Formula	Space group	System	Functional	Remark	Result
KNa2BiBr6	#146	Li substituting for Na (Li_Na) (site 2 of 2), 1 in 6	r2SCAN+D4	-	computed widest gap near the Fermi level 3.873 eV; computed gap between filled and empty levels 3.873 eV
FeCl4	#65	neutral Fe vacancy defect (Vac_Fe), 40-atom cell, Fe-rich	SevenNet-l3i5 (machine-learned potential)	doubtful: it includes the strain energy of another functional's geometry	formation energy 4.9 eV
LaAg5	#216	-	BEEF-vdW	-	density of states within about 0.4 eV of the Fermi level 0.526 states/eV per atom
Pu4SeS3	Pm-3m	neutral Se vacancy, 32-atom cell	DFT-PBEsol	-	mean outward shift of the defect site's first shell of neighbours -0.173 Å; largest shift of a host atom 0.173 Å
YCu2Ga2	P4/nmm	(100) surface, 4.0 Å film	DFT-PBEsol	-	work function 4.2 eV
Ag2Ga2S3O	#5	-	DFT-PBEsol	-	formation energy -0.7 eV/atom
LiTlSSe	#5	P substituting for S (P_S), 1 in 10	r2SCAN+rVV10	-	net spin moment of the cell 1 μB; largest spin moment on one atom 0.536 μB
AgAlSe2	#115	neutral Ag antisite on the Se site (Ag_Se), 32-atom cell, from the pure elements	r2SCAN+D3(BJ)-ATM	-	formation energy 3.8 eV
YSI	#59	sheet, 1 layer	SevenNet-0+D3(BJ) (machine-learned potential)	-	formation energy -2.0 eV/atom
Au2Ga2Sb	#194	neutral Sb antisite on the Au site (Sb_Au), 30-atom cell, from the pure elements	r2SCAN+SOC	-	formation energy 1.0 eV
SrCaIr3Rh	#160	-	optB88-vdW	doubtful: it includes the strain energy of another functional's geometry	energy of mixing from Sr2Ir3Rh and Ca2Ir3Rh in the R-3m structure 11.60 meV/atom
(100) Ti4Fe surface	#87	14.1 Å film	OFR2	-	work function 3.7 eV
(100) ZnP2 surface	#33	13.8 Å film	PBEsol+D3(BJ)	-	electron affinity 3.7 eV
(001) MgSi2O5 surface	#63	4.8 Å film	HSE12s	doubtful: it includes the strain energy of another functional's geometry	surface energy 1.0 J/m2
Y2Ru3Cu	#166	neutral Y antisite on the Cu site (Y_Cu), 24-atom cell, from the pure elements	DFT-PBEsol	-	formation energy 1.9 eV
Hg2SeTe	I-42d	-	DFT-r2SCAN	-	lattice constant a 6.387 Å; lattice constant c 12.76 Å; density 7.757 g/cm³; mean distance to the nearest neighbour 2.732 Å; shortest distance between two atoms 2.697 Å
(001) Pt2AuAg8 surface	#12	12.2 Å film	PET-OMAD-S (machine-learned potential)	-	surface energy 1.6 J/m2
Sr2Ag2Ge	-	(010) film, about 12 Å thick (on the ordered crystal's own axes)	mBEEF	-	density of states within about 0.2 eV of the Fermi level 0.407 states/eV per atom
(101) Mg4AgGa5 surface	#123	6.0 Å film	DFT (LDA)	doubtful: it includes the strain energy of another functional's geometry	surface energy 0.8 J/m2
La2WO6	#14	Cl substituting for O (Cl_O) (site 2 of 3), 8.33% Cl	DFT-r2SCAN	-	net spin moment of the cell 1 μB
SrCrF5	#15	Cl substituting for F (Cl_F) (site 3 of 3), 1 in 20	DD-RSH-CAM	-	computed widest gap near the Fermi level 8.473 eV; computed gap between filled and empty levels 8.473 eV; net spin moment of the cell 12 μB; largest spin moment on one atom 2.928 μB
RhPt2Al3	#123	-	DFT-r2SCAN	-	density of states within about 0.2 eV of the Fermi level 0.357 states/eV per atom
(010) Zn3Se2Te surface	#9	6.1 Å film	DFT-HSE06	-	surface energy 0.3 J/m2
(101) γ-CuTi-type TiAg surface	-	10.8 Å film	DFT-r2SCAN	-	mean distance to the nearest neighbour 2.809 Å; distance between the film's outermost nuclei 10.19 Å; shortest distance between two atoms 2.714 Å